Computed values

second transition state in the aqueous oxidation of the Ge-Si bond of Ge(SiH3)2F-SiH3 (a cluster model of SiGe) by HO2⁻, 3 further explicit waters, etchant at 1 mol/L, multistep oxidation; at this point: Ge-Si breaks by ωB97M-V/SMD//B3LYP-D4 → Ge-Si WBO (bond to leaving group) 0.65, IAO net charge q(Ge) of the central atom 0.23 e, q_IAO(leaving Si) 0.74 e
initial intermediate in aqueous-phase Ge–Si bond breaking by HF in the Ge(OH)3–SiH3 cluster model of SiGe, 3 further explicit waters, etchant at 1 mol/L, associative path; at this point: adduct by ωB97M-V/SMD//B3LYP-D4 → Ge-Si WBO (bond to leaving group) 0.91, IAO net charge q(Ge) of the central atom 1.34 e, q_IAO(leaving Si) 0.41 e, Wiberg bond index of the newly formed Ge–F bond 0.39
second transition state in the aqueous oxidation of the Ge-Si bond of GeHF2-SiH3 (a cluster model of SiGe) by peracetic acid, 3 further explicit waters, etchant at 1 mol/L, multistep oxidation; at this point: 2 Ge-O bonds form, Ge-Si breaks, O-O breaks and 2 H transfers by ωB97M-V/SMD//B3LYP-D4 → Ge-Si WBO (bond to leaving group) 0.66, IAO net charge q(Ge) of the central atom 0.95 e, q_IAO(leaving Si) 0.69 e
first transition state (TS1) in the aqueous reaction of F⁻ with GeH2(SiH3)-SiH3 (SiGe model cluster, Ge-Si scission), 3 further explicit waters, etchant at 1 mol/L, direct path with no adduct; at this point: Ge-F forms, Ge-O forms and Ge-Si breaks by ωB97M-V/SMD//B3LYP-D4 → Ge-Si WBO (bond to leaving group) 0.03, IAO net charge q(Ge) of the central atom 0.70 e, q_IAO(leaving Si) -0.27 e
second transition state of water attack on the SiGe model cluster Ge(OH)2F-SiH3 in aqueous solution (Ge–Si cleavage pathway), 3 further explicit waters, in pure water, associative path; at this point: Ge-Si breaks by ωB97M-V/SMD//B3LYP-D4 → Ge-Si WBO (bond to leaving group) 0.09, IAO net charge q(Ge) of the central atom 1.82 e, q_IAO(leaving Si) -0.24 e
the third transition state in the aqueous oxidation of the Ge-Si bond of Ge(OH)3-SiH3 (a cluster model of SiGe) by peracetic acid, 3 further explicit waters, etchant at 1 mol/L, multistep oxidation; at this point: Ge-Si breaks by ωB97M-V/SMD//B3LYP-D4 → Ge-Si WBO (bond to leaving group) 0.68, IAO net charge q(Ge) of the central atom 1.18 e, q_IAO(leaving Si) 0.68 e
first transition state in the aqueous oxidation of the Ge-Si bond of Ge(SiH3)(OH)2-SiH3 (a cluster model of SiGe) by peracetic acid, 3 further explicit waters, etchant at 1 mol/L, multistep oxidation; at this point: Ge-O forms and 3 H transfers by ωB97M-V/SMD//B3LYP-D4 → Ge-Si WBO (bond to leaving group) 0.95, IAO net charge q(Ge) of the central atom 0.84 e, q_IAO(leaving Si) 0.43 e, Wiberg bond order of the Ge–O bond being formed 0.10
first intermediate in the aqueous oxidation of the Ge-Si bond of GeH2(SiH3)-SiH3 (a cluster model of SiGe) by H2O2 with NH3, 3 further explicit waters, etchant at 1 mol/L, its parts already together, multistep oxidation; at this point: with the bond whole by ωB97M-V/SMD//B3LYP-D4 → Ge-Si WBO (bond to leaving group) 0.90, IAO net charge q(Ge) of the central atom -0.01 e, q_IAO(leaving Si) 0.58 e